| compound | symmetry | theory | result |
|---|---|---|---|
| Cu2MnAlSe4 | I-4 | r²SCAN | 298 K rms displacement ⟨u_c²⟩^(1/2) of copper atoms 0.128 Å; rms displacement of Cu perpendicular to c at 298 K 0.129 Å; 298 K rms displacement ⟨u_c²⟩^(1/2) of manganese atoms 0.114 Å; rms displacement of Mn perpendicular to c at 298 K 0.120 Å; 298 K rms displacement ⟨u_c²⟩^(1/2) of aluminum atoms 0.109 Å; rms displacement of Al perpendicular to c at 298 K 0.109 Å |
| SrGeOSe2 | P212121 | r²SCAN | RMS atomic displacement (Sr, a axis, 298 K) 0.130 Å; root-mean-square displacement of strontium atoms along b at 298 K 0.122 Å; 298 K rms displacement ⟨u_c²⟩^(1/2) of strontium atoms 0.145 Å; RMS atomic displacement (Ge, a axis, 298 K) 0.102 Å; root-mean-square displacement of germanium atoms along b at 298 K 0.097 Å; 298 K rms displacement ⟨u_c²⟩^(1/2) of germanium atoms 0.100 Å |
| ZnInAlTe4 | I-4 | r2SCAN+rVV10 | 298 K rms displacement ⟨u_c²⟩^(1/2) of tellurium atoms 0.116 Å; rms displacement of Te perpendicular to c at 298 K 0.117 Å |
| rhombohedral trinickel disulphide | - | r²SCAN | 298 K rms displacement ⟨u_c²⟩^(1/2) of nickel atoms 0.072 Å; rms displacement of Ni perpendicular to c at 298 K 0.074 Å; 298 K rms displacement ⟨u_c²⟩^(1/2) of sulfur atoms 0.071 Å; rms displacement of S perpendicular to c at 298 K 0.070 Å |
| NiGa2O4 | Imma | r2SCAN+U | RMS atomic displacement (O, a axis, 298 K) 0.067 Å; root-mean-square displacement of oxygen atoms along b at 298 K 0.066 Å; 298 K rms displacement ⟨u_c²⟩^(1/2) of oxygen atoms 0.065 Å |
| RbK2TlI4 | P2/m | r2SCAN+rVV10 | RMS atomic displacement (Rb, a axis, 298 K) 0.192 Å; root-mean-square displacement of rubidium atoms along b at 298 K 0.180 Å; 298 K rms displacement ⟨u_c²⟩^(1/2) of rubidium atoms 0.183 Å; RMS atomic displacement (K, a axis, 298 K) 0.190 Å; root-mean-square displacement of potassium atoms along b at 298 K 0.181 Å; 298 K rms displacement ⟨u_c²⟩^(1/2) of potassium atoms 0.193 Å |
| SrNi2TeO6 | R3 | r2SCAN+U | 298 K rms displacement ⟨u_c²⟩^(1/2) of strontium atoms 0.092 Å; rms displacement of Sr perpendicular to c at 298 K 0.081 Å; 298 K rms displacement ⟨u_c²⟩^(1/2) of nickel atoms 0.076 Å; rms displacement of Ni perpendicular to c at 298 K 0.071 Å; 298 K rms displacement ⟨u_c²⟩^(1/2) of tellurium atoms 0.059 Å; rms displacement of Te perpendicular to c at 298 K 0.057 Å |
| RhSb3S8 | R-3m | r2SCAN+rVV10 | 298 K rms displacement ⟨u_c²⟩^(1/2) of rhodium atoms 0.109 Å; rms displacement of Rh perpendicular to c at 298 K 0.081 Å; 298 K rms displacement ⟨u_c²⟩^(1/2) of antimony atoms 0.133 Å; rms displacement of Sb perpendicular to c at 298 K 0.088 Å; 298 K rms displacement ⟨u_c²⟩^(1/2) of sulfur atoms 0.119 Å; rms displacement of S perpendicular to c at 298 K 0.111 Å |
| Mg2CoTa2O8 | C2/c | r2SCAN+U | RMS atomic displacement (Ta, a axis, 298 K) 0.061 Å; root-mean-square displacement of tantalum atoms along b at 298 K 0.061 Å; 298 K rms displacement ⟨u_c²⟩^(1/2) of tantalum atoms 0.058 Å; RMS atomic displacement (O, a axis, 298 K) 0.079 Å; root-mean-square displacement of oxygen atoms along b at 298 K 0.076 Å; 298 K rms displacement ⟨u_c²⟩^(1/2) of oxygen atoms 0.074 Å |
| BaMgSi | Pnma | r²SCAN | RMS atomic displacement (Si, a axis, 298 K) 0.099 Å; root-mean-square displacement of silicon atoms along b at 298 K 0.097 Å; 298 K rms displacement ⟨u_c²⟩^(1/2) of silicon atoms 0.119 Å |
| BaGaTeO6 | P-31c | r²SCAN | 298 K rms displacement ⟨u_c²⟩^(1/2) of oxygen atoms 0.114 Å; rms displacement of O perpendicular to c at 298 K 0.103 Å |
| anhydrous cadmium sulfate | Cmcm | r²SCAN | RMS atomic displacement (O, a axis, 298 K) 0.122 Å; root-mean-square displacement of oxygen atoms along b at 298 K 0.127 Å; 298 K rms displacement ⟨u_c²⟩^(1/2) of oxygen atoms 0.115 Å |